Calculations on ordered Cd0.25Hg0.75As2 (C222) with WC (remark: doubtful: it includes the strain energy of another functional's geometry) yield an energy relative to the composition-weighted average of CdAs2 and HgAs2 in their I4122 forms of 3.128 meV per atom.